MgPdAl2 (space group Pnma) / DFT (r2SCAN) / ΔEf -0.55 eV atom⁻¹
BaTmAgSe3 (space group Cmcm) / r²SCAN+rVV10 / ΔEf -1.80 eV atom⁻¹
AsClS4Sb2 (space group C2/m, No. 12) / r²SCAN+rVV10 / ΔEf -0.36 eV atom⁻¹
Ga3Ni2RhZr3 (space group P-62m, No. 189) / DFT (r2SCAN) / ΔEf -0.74 eV atom⁻¹
AlBa5 (space group C2/m, No. 12) / DFT (r2SCAN) / ΔEf -0.06 eV atom⁻¹
LaTlZn (space group P63/mmc, No. 194) / DFT (r2SCAN) / ΔEf -0.46 eV atom⁻¹
Ba4CrO12Sn3 (space group Im-3m, No. 229) / r²SCAN+U / ΔEf -2.53 eV atom⁻¹
Ni3Si4Th2Zn (space group P-4m2, No. 115) / DFT (r2SCAN) / ΔEf -0.79 eV atom⁻¹
In4RuSc5 (space group P4/mmm, No. 123) / DFT (r2SCAN) / ΔEf -0.59 eV atom⁻¹
Ti6CuAl3 (space group P21/m) / DFT (r2SCAN) / ΔEf -0.29 eV atom⁻¹
C12H12CrO6 (space group R3c) / r²SCAN+rVV10 / ΔEf -0.37 eV atom⁻¹
NbNiGe (space group I4/mmm) / DFT (r2SCAN) / ΔEf -0.49 eV atom⁻¹